Relaxed structures from a DFT study of Ga on Si's site near the interface of Si3N4 on the polar faces of GaN

They can include metastable forms and reference structures, such as a clean host or a free molecule. Learned potentials proposed many of the starting structures, and made any amorphous part.

A periodic cell (Ga76H21N146Si49, charge -1), relaxed in r2SCAN:
292
Lattice="11.4786 0 0 -0.4415 11.4701 0 -0.2932 -0.2245 23.9293" pbc="T T T"
H 7.191 10.345 0.045
N 10.165 1.243 0.475
N -0.015 6.61 0.577
N 9.141 4.408 0.689
N 6.986 1.982 0.815
N 6.117 5.016 0.767
N 2.158 8.862 0.834
N 10.536 9.639 0.786
N 4.318 11.119 0.845
N 1.688 0.441 0.857
N 3.817 2.74 0.876
N 0.733 3.57 0.868
N 3.036 5.787 0.866
N 8.289 7.371 0.939
N 5.251 8.098 0.891
N 7.412 10.423 1.028
Ga 8.735 2.505 1.257
Ga 9.232 10.982 1.315
Ga 0.397 1.679 1.38
Ga 5.682 3.196 1.403
Ga 10.91 4.87 1.434
Ga 4.731 6.281 1.412
Ga 1.756 7.034 1.354
Ga 10.116 7.85 1.358
Ga 0.836 10.19 1.386
Ga 6.537 0.297 1.487
Ga 3.369 0.922 1.476
Ga 2.556 4.102 1.48
Ga 7.828 5.578 1.466
Ga 3.906 9.353 1.497
Ga 6.988 8.633 1.556
N 8.795 2.51 3.277
N 1.684 7.096 3.346
N 10.101 7.855 3.316
N 9.222 10.943 3.298
N 6.538 0.21 3.428
N 3.473 0.959 3.421
N 0.357 1.744 3.352
N 5.653 3.272 3.368
N 2.562 4.013 3.418
N 10.955 4.835 3.351
N 7.87 5.558 3.385
N 4.808 6.327 3.381
N 3.907 9.372 3.416
N 0.815 10.129 3.361
N 6.999 8.622 3.462
Ga 1.683 0.455 3.994
Ga 10.09 1.241 3.995
Ga 7.013 2.012 3.967
Ga 3.901 2.747 4.029
Ga 0.797 3.514 4.003
Ga 9.202 4.272 3.988
Ga 6.097 5.04 4.017
Ga 3.018 5.817 3.98
Ga -0.058 6.606 4.013
Ga 8.347 7.343 4.015
Ga 2.119 8.866 4.017
Ga 10.531 9.654 3.974
Ga 7.462 10.434 4.009
Ga 5.228 8.091 4.055
Ga 4.345 11.166 4.059
N 7.016 1.995 5.934
N 9.219 4.276 5.934
N 3.028 5.807 5.941
N 10.537 9.65 5.928
N 1.696 0.459 5.96
N 10.1 1.226 5.956
N 3.911 2.749 5.976
N 0.815 3.512 5.953
N 6.122 5.036 5.956
N -0.061 6.583 5.957
N 8.351 7.346 5.952
N 5.237 8.098 5.986
N 2.138 8.876 5.962
N 7.466 10.418 5.957
N 4.353 11.164 5.998
Ga 6.572 0.214 6.595
Ga 3.456 0.97 6.617
Ga 0.388 1.733 6.622
Ga 8.773 2.495 6.59
Ga 5.681 3.249 6.593
Ga 2.583 4.025 6.596
Ga 10.985 4.788 6.586
Ga 7.892 5.556 6.56
Ga 4.792 6.301 6.589
Ga 1.719 7.086 6.584
Ga 10.112 7.882 6.593
Ga 7.017 8.629 6.569
Ga 3.904 9.375 6.601
Ga 0.817 10.152 6.613
Ga 9.228 10.913 6.609
N 8.779 2.496 8.537
N 5.684 3.237 8.539
N 2.591 4.012 8.55
N 11.006 4.781 8.531
N 7.899 5.563 8.491
N 4.807 6.282 8.529
N 1.732 7.081 8.518
N 10.128 7.905 8.535
N 7.025 8.63 8.506
N 3.914 9.359 8.533
N 6.572 0.199 8.551
N 3.465 0.969 8.564
N 0.407 1.725 8.586
N 0.833 10.145 8.573
N 9.238 10.906 8.563
Ga 9.222 4.3 9.132
Ga -0.044 6.592 9.116
Ga 8.358 7.35 9.111
Ga 5.261 8.079 9.108
Ga 10.108 1.223 9.192
Ga 7.014 1.983 9.187
Ga 3.915 2.748 9.216
Ga 0.848 3.508 9.24
Ga 6.151 5.016 9.152
Ga 3.032 5.793 9.18
Ga 2.152 8.857 9.197
Ga 7.468 10.401 9.183
Ga 4.341 11.147 9.162
Ga 1.727 0.436 9.272
Ga 10.57 9.677 9.285
N -0.052 6.613 11.023
N 8.381 7.363 11.019
N 5.293 8.039 11.026
N 10.096 1.232 11.123
N 9.221 4.336 11.052
N 6.175 4.982 11.099
N 3.032 5.787 11.119
N 2.18 8.82 11.135
N 7.464 10.4 11.146
N 4.315 11.103 11.089
N 1.746 0.414 11.23
N 7.025 1.97 11.151
N 3.924 2.753 11.166
N 0.846 3.514 11.233
N 10.592 9.731 11.305
Ga 6.507 0.163 11.705
Ga 8.815 2.555 11.696
Ga 10.984 4.857 11.662
Ga 7.902 5.621 11.731
Ga 4.825 6.257 11.669
Ga 1.681 7.035 11.745
Ga 10.125 7.888 11.725
Ga 7.042 8.584 11.669
Ga 3.976 9.284 11.68
Ga 0.386 1.687 11.847
Ga 5.694 3.219 11.767
Ga 3.506 0.952 11.867
Ga 2.62 4.042 11.913
Ga 9.172 10.99 11.874
Ga 0.981 10.095 12.018
H 3.687 1.092 13.427
H 0.276 1.438 13.377
N 6.173 0.065 13.543
N 9.055 2.925 13.537
N 7.053 8.276 13.544
N 10.831 5.185 13.595
N 5.047 6.11 13.557
N 1.394 7.101 13.645
N 10.034 7.801 13.612
N 4.154 8.72 13.611
N 8.123 5.758 13.653
N 2.952 4.249 13.791
N 9.124 -0.027 13.914
N 5.613 3.164 13.892
N 1.667 9.793 13.887
H 0.014 4.503 14.009
H 4.313 9.664 13.996
H 6.576 3.461 14.096
Si 9.201 4.548 14.088
Si 5.564 7.623 14.14
Si 8.449 7.421 14.156
Si 4.55 4.667 14.315
Si -0.191 6.824 14.271
Si 2.46 8.275 14.295
H 0.465 2.536 14.468
H 9.412 10.931 14.483
Si 5.734 1.39 14.614
Si 7.05 11.207 14.58
Si 8.961 1.693 14.711
N 0.552 3.322 15.114
N 7.374 1.403 15.269
Si 2.151 3.856 15.261
Si 1.06 10.455 15.318
N 1.645 0.713 15.544
N 9.233 4.243 15.744
N 3.131 7.559 15.718
N 10.782 10.547 15.687
N 5.82 7.705 15.849
N 8.531 7.914 15.849
N 4.774 0.564 15.906
N 10.19 1.734 15.938
N 6.703 10.244 15.907
N 3.332 2.798 15.956
N 4.579 4.983 16.033
N -0.4 6.77 16.026
Si 10.652 3.373 16.179
Si 0.002 0.664 16.307
Si 3.1 1.18 16.322
N 1.825 5.196 16.348
H 9.069 5.019 16.375
Si 7.126 8.664 16.443
Si 3.253 6.049 16.525
Si 4.422 8.112 16.661
N 1.491 9.69 16.785
Si 9.836 7.618 16.924
Si 5.389 10.947 16.876
H 6.341 2.279 17.09
Si 4.402 3.563 17.055
Si 0.432 5.716 17.191
Si -0.069 10.019 17.29
N 4.425 9.608 17.383
N 11.04 4.174 17.617
N 5.613 2.537 17.759
H 6.724 6.112 17.833
N 0.028 0.227 18.03
N 2.708 1.321 17.988
N 3.858 6.791 18.019
N 10.39 8.896 17.996
N 9.329 6.44 18.076
N 6.885 0.214 18.175
N 7.174 8.873 18.157
N 3.388 4.078 18.345
H 2.192 0.538 18.373
H 8.779 2.008 18.549
N 0.546 6.685 18.646
Si 7.841 6.038 18.791
Ga 3.485 8.765 18.818
Si 7.457 10.461 18.888
Si 2.636 2.688 19.007
Si 9.969 3.857 19.014
Si 5.901 1.338 19.126
N 9.647 2.158 19.061
N 8.253 4.43 19.283
Si 3.866 5.442 19.304
Si 10.469 0.673 19.373
Si 10.485 6.483 19.372
N 9.061 10.706 19.491
Si 6.47 8.284 19.683
Si 10.149 9.298 19.681
N 1.941 8.747 19.781
N 4.967 0.013 19.955
N 1.199 2.946 19.965
N 5.332 4.771 20.098
N 10.787 4.923 20.085
Si 1.488 7.149 20.105
N 4.823 8.402 20.1
N 7.378 6.936 20.242
N 3.704 2.297 20.267
N 2.39 5.666 20.268
N 9.848 7.755 20.323
N 6.389 2.42 20.42
Si 7.034 4.024 20.39
N 6.761 9.9 20.353
N 2.102 0.277 20.598
Si 0.966 4.555 20.606
Si 3.732 0.699 20.884
Si 4.882 3.27 20.854
N -0.122 9.858 20.86
Si 1.636 10.039 20.859
Si 4.92 9.971 20.857
Si 1.107 1.575 21.101
N 10.973 0.957 21.163
H -0.517 10.698 21.292
Si 8.63 7.391 21.47
H 0.125 8.186 21.62
N 0.607 7.283 21.676
N 3.181 10.018 21.812
Si 7.336 10.151 21.957
N 7.301 4.314 22.141
N 8.394 0.324 22.195
N 0.665 4.79 22.327
N 9.455 6.021 22.389
N 8.2 8.755 22.368
N 4.105 1 22.54
Si 9.811 1.277 22.505
N 4.506 3.661 22.476
H 5.458 6.153 22.536
N 5.609 10.283 22.464
H 7.586 0.843 22.555
N 1.649 2.308 22.578
N 10.068 3.031 22.554
Si -0.266 6.188 22.695
Si 8.902 4.389 22.831
Si 5.758 4.766 22.944
Si 4.096 10.9 23.037
Si 3.398 2.439 23.082
Si 0.333 3.333 23.078
H 1.933 8.639 23.742
H 10.173 9.393 23.693
H 4.99 7.921 23.8
H 7.954 7.3 23.857

A periodic cell (Ga76H21N146Si49, net moment 1 μB), relaxed in r2SCAN:
292
Lattice="11.4786 0 0 -0.4415 11.4701 0 -0.2932 -0.2245 23.9293" pbc="T T T"
H 7.224 10.318 0.032
N 10.16 1.225 0.452
N 0.019 6.61 0.569
N 9.172 4.396 0.695
N 1.689 0.429 0.846
N 6.993 1.964 0.803
N 3.837 2.716 0.847
N 6.123 4.979 0.759
N 2.167 8.854 0.838
N 10.54 9.628 0.785
N 4.313 11.103 0.816
N 0.754 3.557 0.852
N 3.051 5.775 0.865
N 8.299 7.353 0.93
N 5.261 8.08 0.895
N 7.417 10.405 1.019
Ga 8.737 2.494 1.259
Ga 9.234 10.967 1.318
Ga 0.402 1.67 1.368
Ga 5.692 3.171 1.412
Ga 10.94 4.864 1.433
Ga 4.747 6.262 1.412
Ga 1.779 7.027 1.369
Ga 10.129 7.836 1.356
Ga 0.842 10.179 1.389
Ga 6.536 0.277 1.471
Ga 3.371 0.905 1.468
Ga 2.578 4.086 1.469
Ga 7.837 5.559 1.46
Ga 3.916 9.34 1.499
Ga 6.996 8.615 1.559
N 0.357 1.739 3.342
N 8.798 2.504 3.275
N 10.966 4.83 3.349
N 10.106 7.847 3.315
N 9.223 10.937 3.298
N 6.538 0.2 3.416
N 3.474 0.951 3.414
N 5.656 3.262 3.371
N 2.57 4.003 3.41
N 7.874 5.55 3.38
N 4.815 6.318 3.382
N 1.693 7.09 3.354
N 3.911 9.365 3.417
N 0.817 10.123 3.363
N 7.003 8.614 3.463
Ga 1.683 0.45 3.992
Ga 10.093 1.236 3.994
Ga 7.015 2.001 3.967
Ga 3.903 2.738 4.031
Ga 0.804 3.508 4.001
Ga 9.209 4.268 3.986
Ga 6.102 5.032 4.02
Ga 3.025 5.808 3.983
Ga -0.051 6.602 4.017
Ga 8.352 7.335 4.016
Ga 2.123 8.862 4.022
Ga 10.533 9.647 3.976
Ga 7.461 10.427 4.009
Ga 5.231 8.084 4.057
Ga 4.346 11.159 4.059
N 7.013 1.993 5.935
N 9.218 4.278 5.936
N 3.027 5.808 5.946
N 10.533 9.651 5.935
N 1.692 0.461 5.962
N 10.097 1.227 5.957
N 3.907 2.748 5.979
N 0.814 3.513 5.955
N 6.12 5.036 5.96
N -0.062 6.585 5.963
N 8.348 7.346 5.955
N 5.233 8.098 5.99
N 2.135 8.879 5.97
N 7.461 10.417 5.959
N 4.348 11.164 6.001
Ga 6.567 0.213 6.596
Ga 3.451 0.971 6.619
Ga 0.384 1.735 6.624
Ga 8.769 2.497 6.588
Ga 5.678 3.248 6.594
Ga 2.581 4.027 6.599
Ga 10.984 4.792 6.59
Ga 7.889 5.557 6.564
Ga 4.789 6.302 6.596
Ga 1.717 7.088 6.59
Ga 10.108 7.882 6.598
Ga 7.011 8.628 6.573
Ga 3.901 9.374 6.607
Ga 0.813 10.155 6.619
Ga 9.222 10.915 6.609
N 8.768 2.504 8.539
N 5.676 3.244 8.544
N 11 4.796 8.54
N 7.889 5.572 8.5
N 4.798 6.292 8.541
N 1.726 7.092 8.531
N 10.118 7.912 8.546
N 7.009 8.633 8.515
N 3.904 9.363 8.545
N 6.559 0.202 8.556
N 3.454 0.975 8.572
N 0.397 1.736 8.595
N 2.585 4.024 8.556
N 0.825 10.156 8.588
N 9.225 10.917 8.568
Ga 9.214 4.308 9.128
Ga -0.048 6.607 9.131
Ga 8.346 7.36 9.119
Ga 5.248 8.086 9.128
Ga 10.096 1.235 9.195
Ga 7.003 1.986 9.186
Ga 3.906 2.758 9.214
Ga 0.841 3.522 9.24
Ga 6.138 5.024 9.156
Ga 3.024 5.805 9.192
Ga 2.143 8.865 9.209
Ga 7.455 10.403 9.182
Ga 4.329 11.151 9.164
Ga 1.716 0.451 9.277
Ga 10.554 9.686 9.281
N -0.053 6.642 11.049
N 8.361 7.384 11.033
N 10.077 1.254 11.133
N 9.21 4.35 11.051
N 6.155 4.993 11.108
N 3.019 5.807 11.137
N 5.267 8.049 11.06
N 7.445 10.402 11.149
N 4.292 11.108 11.097
N 7.006 1.97 11.154
N 3.908 2.767 11.17
N 0.84 3.539 11.238
N 2.161 8.84 11.162
N 1.73 0.442 11.256
N 10.566 9.752 11.31
Ga 6.491 0.163 11.702
Ga 8.787 2.575 11.697
Ga 10.971 4.877 11.653
Ga 7.885 5.632 11.716
Ga 4.81 6.261 11.699
Ga 10.106 7.908 11.732
Ga 7.016 8.595 11.695
Ga 3.955 9.294 11.713
Ga 5.681 3.226 11.772
Ga 1.684 7.055 11.786
Ga 3.503 0.971 11.855
Ga 0.364 1.722 11.85
Ga 2.616 4.061 11.92
Ga 9.14 11.012 11.867
Ga 0.943 10.117 11.989
H 3.791 1.126 13.436
H 0.226 1.536 13.388
N 6.122 -0.006 13.534
N 8.955 2.965 13.548
N 10.809 5.21 13.587
N 8.096 5.785 13.632
N 5.02 6.113 13.598
N 10.016 7.828 13.632
N 7.006 8.29 13.584
N 1.414 7.135 13.712
N 4.096 8.714 13.684
N 2.966 4.285 13.798
N 9.045 0.011 13.91
N 5.591 3.14 13.862
N 1.57 9.832 13.913
H -0.001 4.542 14.003
H 6.564 3.387 14.084
Si 9.164 4.583 14.083
H 4.299 9.653 14.065
Si 8.419 7.427 14.151
Si 5.518 7.62 14.186
Si -0.201 6.845 14.27
Si 4.572 4.657 14.354
Si 2.415 8.361 14.379
H 0.467 2.661 14.459
H 9.347 10.989 14.477
Si 5.612 1.325 14.558
Si 6.989 11.174 14.594
Si 8.848 1.722 14.703
N 0.567 3.408 15.152
Si 0.859 10.557 15.234
N 7.268 1.37 15.27
Si 2.188 3.909 15.261
N 1.514 0.772 15.495
N 10.611 10.657 15.633
N 3.355 2.719 15.844
N 9.222 4.339 15.751
N 4.67 0.452 15.884
N 10.107 1.847 15.904
N 5.734 7.623 15.894
N 8.489 7.852 15.861
N 6.64 10.172 15.908
N -0.368 6.791 16.027
N 2.897 7.978 16.028
N 4.713 4.811 16.093
Si 10.63 3.466 16.175
Si -0.107 0.791 16.269
Si 3.011 1.148 16.264
H 9.061 5.127 16.363
N 1.973 5.285 16.392
Si 7.057 8.579 16.443
N 1.181 9.911 16.805
Si 9.811 7.571 16.914
Si 4.396 7.892 16.878
Si 5.317 10.87 16.872
Si 4.53 3.313 16.973
H 6.42 2.046 17.08
Si 3.461 5.372 17.215
Si 0.515 5.763 17.177
Si -0.422 10.163 17.251
N 4.332 9.531 17.437
N -0.381 4.205 17.619
N 5.678 2.333 17.723
H 6.819 6.031 17.84
Ga 2.453 9.165 17.81
N 2.585 1.307 17.921
N -0.16 0.285 17.989
N 10.257 8.909 17.966
N 9.406 6.408 18.094
N 4.046 6.694 18.103
N 6.832 0.099 18.181
N 3.48 3.971 18.193
N 7.085 8.756 18.16
H 2.001 0.58 18.311
H 8.75 2.13 18.637
N 0.623 6.752 18.622
Si 7.93 5.975 18.802
Si 2.67 2.687 18.934
Si 7.365 10.346 18.896
N 9.65 2.195 19.107
Si 10.067 3.875 19.052
Si 5.871 1.249 19.163
N 8.356 4.408 19.343
Si 10.361 0.671 19.411
Si 10.574 6.495 19.38
N 8.971 10.667 19.523
N 2.08 8.805 19.615
Si 6.499 8.113 19.729
Si 10.11 9.289 19.685
Si 4.261 6.263 19.839
N 4.95 -0.127 19.968
N 1.316 2.995 19.98
N 3.843 2.243 20.09
N 10.936 4.956 20.083
Si 1.582 7.237 20.06
N 5.416 4.88 20.159
N 2.559 5.825 20.314
N 7.497 6.847 20.252
N 9.906 7.745 20.33
N 4.888 7.91 20.287
N 6.637 9.737 20.334
N 6.396 2.448 20.371
Si 7.114 4.01 20.438
N 2.129 0.285 20.56
Si 1.127 4.62 20.633
N -0.087 9.879 20.735
Si 3.767 0.7 20.82
Si 4.889 3.344 20.752
Si 1.671 10.035 20.756
Si 4.768 9.709 20.856
N 10.975 0.944 21.136
Si 1.123 1.577 21.076
H -0.46 10.72 21.191
Si 8.695 7.351 21.479
N 0.677 7.332 21.647
H 0.143 8.203 21.596
N 3.138 9.877 21.8
Si 7.268 10.079 21.929
N 8.363 0.271 22.161
N 7.35 4.28 22.176
N 0.759 4.802 22.339
N 8.209 8.726 22.329
N 4.497 3.632 22.405
N 9.531 6.001 22.38
N 5.545 10.142 22.436
H 7.564 0.8 22.531
N 4.096 0.944 22.487
Si 9.796 1.25 22.506
N 10.107 3.02 22.536
N 1.669 2.284 22.556
H 5.488 6.112 22.557
Si -0.186 6.202 22.688
Si 8.953 4.377 22.848
Si 5.774 4.714 22.938
Si 4.071 10.837 23.004
Si 3.423 2.4 23.058
Si 0.369 3.331 23.061
H 1.94 8.629 23.745
H 10.178 9.387 23.693
H 7.955 7.287 23.849
H 5.004 7.915 23.805

A periodic cell (Ga76H21N146Si49, net moment 1 μB), relaxed in r2SCAN:
292
Lattice="11.4786 0 0 -0.4415 11.4701 0 -0.2932 -0.2245 23.9293" pbc="T T T"
H 7.187 10.345 0.048
N 10.173 1.243 0.475
N -0.007 6.611 0.578
N 9.148 4.408 0.689
N 6.99 1.981 0.811
N 6.123 5.015 0.771
N 2.163 8.862 0.835
N 10.541 9.639 0.788
N 4.324 11.119 0.849
N 1.694 0.441 0.851
N 3.824 2.74 0.88
N 0.74 3.57 0.87
N 3.041 5.786 0.864
N 8.294 7.37 0.94
N 5.256 8.097 0.892
N 7.418 10.422 1.029
Ga 8.737 2.506 1.262
Ga 9.237 10.98 1.319
Ga 0.406 1.678 1.384
Ga 5.689 3.195 1.408
Ga 10.916 4.87 1.438
Ga 4.735 6.281 1.416
Ga 1.764 7.034 1.36
Ga 10.121 7.85 1.362
Ga 0.842 10.19 1.387
Ga 6.545 0.298 1.493
Ga 3.372 0.921 1.479
Ga 2.564 4.103 1.485
Ga 7.834 5.578 1.471
Ga 3.911 9.351 1.5
Ga 6.992 8.632 1.558
N 8.798 2.509 3.278
N 1.687 7.094 3.348
N 10.104 7.853 3.318
N 9.224 10.942 3.299
N 6.541 0.209 3.431
N 3.475 0.957 3.423
N 0.359 1.742 3.353
N 5.656 3.27 3.371
N 2.565 4.012 3.421
N 10.958 4.833 3.353
N 7.873 5.556 3.387
N 4.81 6.325 3.383
N 3.91 9.37 3.417
N 0.817 10.128 3.361
N 7.001 8.62 3.463
Ga 1.685 0.452 3.994
Ga 10.092 1.24 3.995
Ga 7.016 2.011 3.97
Ga 3.903 2.745 4.029
Ga 0.8 3.513 4.003
Ga 9.205 4.27 3.99
Ga 6.1 5.038 4.018
Ga 3.021 5.815 3.982
Ga -0.055 6.604 4.013
Ga 8.349 7.341 4.015
Ga 2.121 8.864 4.016
Ga 10.534 9.652 3.973
Ga 7.464 10.432 4.009
Ga 5.23 8.089 4.055
Ga 4.347 11.164 4.059
N 7.016 1.993 5.937
N 9.219 4.273 5.936
N 3.028 5.803 5.943
N 10.535 9.648 5.928
N 1.695 0.456 5.961
N 10.099 1.224 5.956
N 3.911 2.746 5.977
N 0.815 3.508 5.953
N 6.122 5.032 5.957
N -0.061 6.579 5.957
N 8.35 7.343 5.952
N 5.236 8.095 5.987
N 2.137 8.873 5.962
N 7.465 10.416 5.957
N 4.352 11.162 5.998
Ga 6.571 0.211 6.591
Ga 3.455 0.967 6.613
Ga 0.387 1.73 6.618
Ga 8.772 2.492 6.588
Ga 5.681 3.246 6.591
Ga 2.583 4.02 6.592
Ga 10.985 4.784 6.583
Ga 7.891 5.552 6.557
Ga 4.792 6.297 6.586
Ga 1.718 7.082 6.579
Ga 10.11 7.878 6.587
Ga 7.016 8.626 6.566
Ga 3.904 9.372 6.597
Ga 0.816 10.149 6.607
Ga 9.226 10.911 6.605
N 8.776 2.492 8.539
N 5.681 3.233 8.541
N 2.588 4.006 8.549
N 11.003 4.776 8.531
N 7.895 5.559 8.492
N 4.805 6.278 8.528
N 1.729 7.075 8.517
N 10.123 7.899 8.531
N 7.021 8.626 8.505
N 3.911 9.355 8.533
N 6.567 0.196 8.551
N 3.461 0.964 8.563
N 0.403 1.721 8.586
N 0.829 10.14 8.57
N 9.232 10.905 8.562
Ga 9.219 4.296 9.125
Ga 6.147 5.012 9.146
Ga -0.049 6.587 9.107
Ga 8.353 7.346 9.104
Ga 5.258 8.075 9.1
Ga 10.106 1.22 9.187
Ga 7.01 1.978 9.183
Ga 3.912 2.743 9.21
Ga 0.845 3.503 9.233
Ga 3.03 5.787 9.171
Ga 2.149 8.85 9.181
Ga 7.461 10.398 9.175
Ga 4.338 11.144 9.155
Ga 1.723 0.433 9.258
Ga 10.562 9.67 9.267
N 9.215 4.332 11.05
N -0.061 6.607 11.019
N 8.374 7.36 11.016
N 5.287 8.034 11.024
N 10.093 1.23 11.125
N 6.168 4.979 11.099
N 3.028 5.778 11.113
N 2.174 8.811 11.128
N 7.453 10.397 11.143
N 4.307 11.099 11.088
N 1.738 0.406 11.225
N 7.02 1.965 11.153
N 3.917 2.745 11.166
N 0.841 3.506 11.234
N 10.578 9.724 11.295
Ga 6.498 0.161 11.703
Ga 8.807 2.553 11.688
Ga 10.978 4.85 11.65
Ga 7.895 5.618 11.72
Ga 4.818 6.252 11.66
Ga 1.676 7.021 11.724
Ga 10.116 7.881 11.715
Ga 7.035 8.581 11.661
Ga 3.971 9.28 11.658
Ga 0.382 1.681 11.837
Ga 5.688 3.215 11.757
Ga 3.498 0.947 11.859
Ga 2.615 4.035 11.906
Ga 9.16 10.986 11.852
Ga 0.959 10.082 11.963
H 3.658 1.078 13.427
H 0.292 1.427 13.38
N 6.151 0.061 13.545
N 9.048 2.927 13.533
N 7.047 8.281 13.544
N 10.828 5.179 13.593
N 8.118 5.762 13.645
N 5.027 6.116 13.557
N 1.4 7.074 13.632
N 10.034 7.801 13.61
N 4.139 8.714 13.606
N 2.943 4.242 13.789
N 9.1 -0.02 13.904
N 5.601 3.165 13.897
N 1.624 9.752 13.881
H 0.015 4.503 13.996
H 4.295 9.662 13.986
H 6.565 3.462 14.098
Si 9.192 4.55 14.079
Si 8.444 7.421 14.148
Si 5.56 7.625 14.132
Si 4.539 4.669 14.31
Si -0.192 6.817 14.257
Si 2.465 8.248 14.263
H 0.442 2.552 14.437
H 9.38 10.933 14.465
Si 5.726 1.394 14.611
Si 7.031 11.204 14.578
Si 8.939 1.694 14.698
N 0.556 3.293 15.132
Si 0.984 10.457 15.241
N 7.361 1.404 15.267
Si 2.15 3.857 15.261
N 1.668 0.651 15.62
N 9.226 4.258 15.739
N 10.746 10.574 15.677
N 3.065 7.605 15.759
N 5.79 7.718 15.846
N 8.52 7.908 15.847
N 4.779 0.558 15.917
N 10.166 1.748 15.935
N 6.698 10.243 15.913
N 3.326 2.794 15.959
N 4.559 4.993 16.028
N -0.385 6.793 16.022
Si 10.638 3.388 16.176
Si -0.021 0.709 16.306
N 1.82 5.198 16.345
Si 3.145 1.181 16.352
H 9.057 5.034 16.369
Si 7.112 8.659 16.445
Si 3.241 6.061 16.535
Si 4.4 8.138 16.664
N 1.466 9.812 16.815
Si 9.828 7.608 16.916
Si 5.396 10.947 16.894
H 6.343 2.288 17.088
Si 4.402 3.572 17.055
Si 0.43 5.718 17.192
Si -0.187 10.106 17.305
N 4.407 9.621 17.41
N 11.035 4.18 17.614
N 5.612 2.542 17.755
H 6.731 6.12 17.837
N 0.006 0.254 18.023
N 2.714 1.324 17.999
N 3.861 6.794 18.026
N 10.392 8.9 17.987
N 9.337 6.443 18.077
N 6.895 0.222 18.178
N 7.173 8.875 18.16
N 3.388 4.083 18.343
H 2.256 0.531 18.429
H 8.784 2.012 18.544
N 0.55 6.697 18.64
Si 7.848 6.038 18.794
Ga 3.553 8.715 18.881
Si 7.462 10.465 18.89
Si 2.647 2.696 19.02
Si 9.97 3.862 19.019
Si 5.907 1.346 19.133
N 9.646 2.163 19.065
N 8.259 4.432 19.282
Si 3.875 5.438 19.312
Si 10.456 0.689 19.413
Si 10.496 6.481 19.374
N 9.074 10.704 19.485
Si 6.501 8.285 19.704
Si 10.158 9.297 19.699
N 1.961 8.748 19.766
N 4.981 0.014 19.957
N 1.207 2.946 19.967
N 5.339 4.772 20.095
N 10.799 4.924 20.083
Si 1.495 7.152 20.107
N 7.402 6.933 20.248
N 4.864 8.385 20.154
N 3.723 2.294 20.263
N 2.394 5.668 20.266
N 9.861 7.754 20.321
N 6.401 2.425 20.421
Si 7.044 4.028 20.398
N 6.779 9.908 20.359
N 2.114 0.279 20.59
Si 0.975 4.556 20.614
N -0.103 9.862 20.849
Si 3.746 0.696 20.891
Si 4.894 3.272 20.86
Si 1.658 10.039 20.853
Si 4.942 9.98 20.872
Si 1.121 1.577 21.108
N 10.984 0.958 21.165
H -0.495 10.702 21.286
Si 8.649 7.388 21.48
H 0.137 8.189 21.625
N 0.618 7.286 21.675
N 3.201 10.028 21.804
Si 7.353 10.159 21.967
N 7.31 4.319 22.142
N 8.406 0.333 22.189
N 0.675 4.792 22.328
N 9.469 6.022 22.388
N 8.222 8.762 22.362
H 7.595 0.851 22.545
N 4.114 1.003 22.543
Si 9.818 1.282 22.525
N 4.513 3.664 22.477
H 5.467 6.154 22.536
N 5.626 10.293 22.471
N 1.659 2.31 22.579
N 10.079 3.034 22.552
Si -0.253 6.19 22.704
Si 8.911 4.39 22.836
Si 5.766 4.769 22.952
Si 4.108 10.906 23.046
Si 3.408 2.442 23.09
Si 0.343 3.336 23.083
H 1.938 8.636 23.744
H 10.177 9.392 23.695
H 4.993 7.916 23.801
H 7.958 7.294 23.858
